Computed values

formula	space group	case	functional	formation energy [eV/atom]
Al1 Fe1 Zr1	Amm2	-	r2SCAN	-0.4
Mn1 Pd1	P4/mmm	-	revTPSS	-0.3
Ca2 Li3 N3 Ni3	Pmmm	-	r2SCAN	-0.5
H6 Ir1 Li1 Mn1	Cm	-	r2SCAN	-0.3
V2Cr2C3	Cmcm	-	r2SCAN	-0.3
Ti3Ge2	P4/mbm	-	r2SCAN	-0.7
Co1 O8 W2 Y1	P-1	-	r²SCAN+U	-2.5
Cd2 Mg1 Te3	Cc	-	r2SCAN	-0.7
C1 La1 Mo2 Si2	P4/mmm	-	r2SCAN	-0.5
Cu2 K1 S3	Cmcm	-	r2SCAN	-0.6
B2 Ca1 Ru2	I4/mmm	spin-restricted	r2SCAN	-0.4
Cr1 Fe3 O8 Zn2	R-3m	-	r²SCAN+U	-1.8
Ir2B3	P63/mmc	-	r2SCAN	-0.2
Cu1 Ni3 O6	P-1	-	r2SCAN	-0.9
Ge2 Mn1	I4/mcm	-	r2SCAN	0.1
Ga1 In1 O5 Zn2	P6₃/mmc	-	r2SCAN	-1.8